| crystal | symmetry | theory | energy of formation [eV/atom] |
|---|---|---|---|
| Cu2MgZrO4 | Pbcm | r²SCAN | -2.29 |
| Ni3V2O8 | Cmce | HSE | -2.03 |
| BaNb2O6 | Pmma | HSE | -2.92 |
| Y4Bi4AuRhSn6O28 | P1 | r2SCANh | -2.02 |
| Y3Ni2RhAs3 | Cmcm | r²SCAN | -1.19 |
| TaNb2Sb | P4/nmm | r2SCAN+rVV10 | -0.12 |
| spinel CdIn2Se4 | - | r2SCAN+rVV10 | -0.71 |
| Pr2TcO5 | I4/m | r²SCAN | -2.92 |